{"formula": "Pd₈Al₇Ir", "sg": "No. 1", "case": "intermediate pair", "xc": "r2SCAN+SOC", "remark": "doubtful: the average over energy may be far from the value at the Fermi level itself, and can even change the other way", "electronic DOS in a window of about ±0.4 eV centered on the Fermi energy [states/eV per atom]": 0.368}
{"formula": "Sc₅Hf₃N₈", "sg": "No. 166", "case": "B at the N position (BN) (next to 3 Hf and 3 Sc), on 1 of 16 sublattice sites", "xc": "DFT (PBEsol)", "electronic DOS in a window of about ±0.4 eV centered on the Fermi energy [states/eV per atom]": 0.170}
{"formula": "La₂SbTe₃", "sg": "No. 129", "xc": "hybrid DFT (HSE06)", "electronic DOS in a window of about ±0.4 eV centered on the Fermi energy [states/eV per atom]": 0.148}
{"formula": "SrMnZrN₃", "sg": "No. 11", "xc": "vdW-DF2", "electronic DOS in a window of about ±0.4 eV centered on the Fermi energy [states/eV per atom]": 0.351, "spin polarization P close to the Fermi level [%]": -18.96, "largest local magnetic moment (spin contribution) [Bohr magnetons]": 1.328}
{"formula": "B2 MnPd", "sg": "Pm-3m", "xc": "HSE03", "electronic DOS in a window of about ±0.4 eV centered on the Fermi energy [states/eV per atom]": 0.382, "largest local magnetic moment (spin contribution) [Bohr magnetons]": 4.403, "expt.": "MnPd (CuAuI type, P4/mmm): ordered moment = 4.4 μB (for Mn, 298 K, neutron diffraction)"}
{"formula": "TaWC", "sg": "No. 164", "case": "Nb at the Ta position (NbTa) (site 2 of 2), with 6.25% niobium", "xc": "DFT-LDA", "electronic DOS in a window of about ±0.4 eV centered on the Fermi energy [states/eV per atom]": 0.358}
{"formula": "Co₄GaAl₃", "sg": "No. 47", "case": "neutral vacancy on the Co sublattice (VCo) (next to 4 Al and 4 Ga), 32-atom simulation cell", "xc": "DFT (r2SCAN)", "electronic DOS in a window of about ±0.4 eV centered on the Fermi energy [states/eV per atom]": 0.376}
{"formula": "Nb₅Te₄", "sg": "No. 87", "case": "Mg at the Nb position (MgNb) (7-fold site), on 1 of 15 sublattice sites", "xc": "hybrid DFT (HSE06)", "electronic DOS in a window of about ±0.4 eV centered on the Fermi energy [states/eV per atom]": 0.224}
{"formula": "L12 NbRu₃", "case": "Co at the Ru position (CoRu), with 4.17% cobalt", "xc": "hybrid DFT (HSE06)", "electronic DOS in a window of about ±0.4 eV centered on the Fermi energy [states/eV per atom]": 0.829}
{"formula": "CaGa₃Al", "sg": "No. 107", "case": "neutral antisite Ga on the Al sublattice (GaAl), 25-atom simulation cell", "xc": "hybrid DFT (HSE06)", "electronic DOS in a window of about ±0.4 eV centered on the Fermi energy [states/eV per atom]": 0.186}
{"formula": "SrIrZn₂", "sg": "No. 194", "case": "Li at the Zn position (LiZn), on 1 of 16 sublattice sites", "xc": "DFT (PBEsol)", "electronic DOS in a window of about ±0.4 eV centered on the Fermi energy [states/eV per atom]": 0.514}
{"formula": "Mo₂CrRuN₄", "sg": "No. 156", "xc": "r2SCAN-L", "electronic DOS in a window of about ±0.4 eV centered on the Fermi energy [states/eV per atom]": 0.671}